Computed values

When α-yttrium dicarbide (under uniaxial strain of -1% in the [001] direction) is calculated with r2SCAN, the resistivity at 300 K is 14.1 μΩ cm. In the lab, unstrained YC2 (I4/mmm) shows a resistivity of 30 μΩ cm. When Ru3Pt in P-6m2 (on the lattice of Ru3Cu) is calculated with PBEsol, the resistivity at 300 K is 8.7 μΩ cm. We ran PBEsol on AgCuAl2 in Pmm2 and found that its resistivity at 300 K is 8.8 μΩ cm. We ran PBEsol on barium monosilicide in Cmcm (remark: doubtful) and found that its resistivity at 300 K is 61.8 μΩ cm.